With RPBE, we obtain for diffusion of the Si self-interstitial along the coincidence interface of tetragonal MoSi2(110) with N-terminated wurtzite AlN(000-1) (4:9 lattice match, 0.1° rotation, strains of -2.8% and -3.1% in AlN) (remark: the same calculation in r2SCAN missed its lab check; an idealized interface) a migration barrier in the easiest direction minus the bulk's, plus the segregation energy of -3.66 eV.
With DFT (PBEsol), we obtain for diffusion of the Si self-interstitial along the (211) twin boundary in C11b MoSi2 (remark: not checked against measurements) a migration barrier in the easiest direction minus the bulk's, plus the segregation energy of -2.90 eV.